orthorhombic Pb2Cs2I2Cl3Br in Amm2, orthorhombic, shear strain of +1.8% between the [100] and [001] directions / DFT (r2SCAN) / lowest zone-center optical phonon frequency (negative if imaginary) 12.22 cm^-1
LiCdAs in R-3m / r2SCAN+rVV10 / lowest zone-center optical phonon frequency (negative if imaginary) 35.70 cm^-1
Ca2Sc2O5 in C2/m / DFT-PBEsol / lowest zone-center optical phonon frequency (negative if imaginary) 152.6 cm^-1 / relative permittivity εr (electronic contribution, averaged over directions) 4.264 / long-wavelength refractive index n∞ averaged over polarisation directions 2.065
rhombohedral Al3CoTa2 in R-3m, rhombohedral, +0.5% strain applied along the [11-20] axis / EAM (force field) (remark: doubtful: it relaxed to a cell whose proportions differ from the given one's by over 8%) / lowest zone-center optical phonon frequency (negative if imaginary) -47.25 cm^-1
antiferroelectric KCN, shear strain of +2.25% between the [001] and [100] directions / DFT-PBEsol / lowest zone-center optical phonon frequency (negative if imaginary) 54.86 cm^-1 / relative permittivity εr (electronic contribution, averaged over directions) 2.114 / long-wavelength refractive index n∞ averaged over polarisation directions 1.454 [measured: unstrained KCN (cubic, Fm-3m): refractive index 1.41 (at 589 nm)]
tetragonal Al2CuAgSe4 in I-42m, tetragonal / DFT-PBEsol / lowest zone-center optical phonon frequency (negative if imaginary) 50.71 cm^-1
cubic ordered Mg0.25Cd0.75S in P-43m, cubic, -1.6% equibiaxial strain in (001) / DFT (r2SCAN) / lowest zone-center optical phonon frequency (negative if imaginary) 53.03 cm^-1
cubic LaMg3 in Pm-3m, cubic / DFT-PBEsol / lowest zone-center optical phonon frequency (negative if imaginary) 126.2 cm^-1
Hf6NiGa2 in P-62m / DFT (r2SCAN) / lowest zone-center optical phonon frequency (negative if imaginary) 91.78 cm^-1
tetragonal Ir6RuTi in P4/mmm, tetragonal / DFT-PBEsol / lowest zone-center optical phonon frequency (negative if imaginary) 119.0 cm^-1 / phonon-induced electrical resistivity parallel to the basal plane at room temperature 15.28 μΩ·cm / phonon-limited resistivity along the c axis at room temperature 14.26 μΩ·cm / λep 0.440 / electron mean free path at room temperature 5.410 nm
trigonal WTaSe3Te in P3m1, trigonal, shear strain of +4.5% between the [0001] and [1-100] directions / r2SCAN+D3(BJ) / lowest zone-center optical phonon frequency (negative if imaginary) 15.97 cm^-1
monoclinic AgRbSeTe2 in C2/c, monoclinic / DFT-PBEsol / lowest zone-center optical phonon frequency (negative if imaginary) 21.80 cm^-1
trigonal VMoCr2N4 in P3m1, trigonal / DFT (r2SCAN) / lowest zone-center optical phonon frequency (negative if imaginary) 162.1 cm^-1
trigonal Zn2CdSe3 in P3m1, trigonal, under 1.5 GPa / DFT (r2SCAN) / lowest zone-center optical phonon frequency (negative if imaginary) 35.10 cm^-1
monoclinic VNbMgO2F8 in Cm, monoclinic / r2SCAN+D3(BJ) / lowest zone-center optical phonon frequency (negative if imaginary) 42.45 cm^-1
rhombohedral AlCu2Sr in R-3m, rhombohedral / vdW-DF2 / lowest zone-center optical phonon frequency (negative if imaginary) 78.79 cm^-1